According to r2SCAN+rVV10, Nb3O7I [Ama2, No. 40] (NSP calculation) has a volume of 15.9 Å³/atom.